First-principles data

r²SCAN0 gives MgPbSn2Se4 (space group P2/m) (strained +1.8% in shear between [100] and [010]) a theoretical smallest direct gap of 0.296 eV. PET-OMAD-S+D3(BJ) (machine-learned potential) gives Sr2CaBr6 (space group C2/m) a volume of 31.4 Å³ per atom. DFT-PBEsol gives CdMgSSe (space group Pmm2) a formation energy of -0.96 eV per atom. DFT-PBEsol gives Mo15Co (space group Pm-3m) (uniaxially strained by +0.75% along [111]) a volume of 15.1 Å³ per atom. DFT-PBEsol gives Mo3AsP2 (space group R32) (R32 order with 58% unlike pairs) a formation energy of -0.60 eV per atom. DFT-PBEsol predicts that LuYAl6 (space group P4/mmm) has a density of states within about 0.2 eV of the Fermi level of 0.334 states/eV per atom. DFT (LDA) predicts that TcAuF6 (space group R-3) (remark: doubtful: it includes the strain energy of another functional's geometry) has a formation energy of -1.72 eV per atom. DFT (r2SCAN) predicts that La2Pt2Pd4B (space group I4/mmm) (+1% biaxial strain parallel to (001)) has a volume of 17.7 Å³ per atom.